DFT results

We ran B2GP-PLYP-D3(BJ)//ωB97X-D3(BJ) on the gas-phase dissociative ionization e⁻ + Y(EtCp)3 → Y(EtCp)2⁺ (rearranged) + EtCp + 2 e⁻ (remark: not checked against measurements) and found that its 0 K thermochemical limit for the reaction is 8.43 eV.

We ran r2SCAN-D4//ωB97X-D3(BJ) on the gas-phase dissociative ionization e⁻ + MoO2(OiPr) → MoO(OiPr) + O⁺ + 2 e⁻ (remark: not checked against measurements) and found that its 0 K thermochemical limit for the reaction is 20.27 eV.

When gas-phase dissociative attachment (e + Bi(SiH<sub>3</sub>)<sub>3</sub> → SiH<sub>3</sub> + Bi(SiH<sub>3</sub>)<sub>2</sub>⁻) is calculated with CCSD(T)//ωB97X-D3(BJ) (remark: not checked against measurements), the 0 K thermochemical limit for the reaction is 0.28 eV.

When the dissociative attachment process e + CH<sub>2</sub>OH → H⁻ + HCHO in the gas phase (parent molecule: hydroxymethyl radical) is calculated with CCSD(T)//ωB97X-D3(BJ) (remark: not checked against measurements), the 0 K thermochemical limit for the reaction is 0.49 eV.

We ran ωB97M-V//ωB97X-D3(BJ) on the gas-phase dissociative ionization e⁻ + B(SH)3 → B(SH)2 + SH⁺ + 2 e⁻ (remark: not checked against measurements) and found that its 0 K thermochemical limit for the reaction is 14.74 eV.

We ran CCSD(T)//ωB97X-D3(BJ) on the polar dissociation of an isolated IrH<sub>2</sub>Cl<sub>2</sub> molecule to IrH<sub>2</sub>Cl⁺ and Cl⁻ by electron impact (remark: not checked against measurements) and found that its 0 K thermochemical limit for the reaction is 8.94 eV.

We ran ωB97M-V//ωB97X-D3(BJ) on the gas-phase ion-pair formation e⁻ + AlCl(OtBu) → Al(OtBu)⁺ + Cl⁻ + e⁻ (remark: not checked against measurements) and found that its 0 K thermochemical limit for the reaction is 7.86 eV.

We ran CCSD(T)//ωB97X-D3(BJ) on the gas-phase ion-pair formation e⁻ + CoS → Co⁺ + S⁻ + e⁻ (remark: not checked against measurements) and found that its 0 K thermochemical limit for the reaction is 9.19 eV.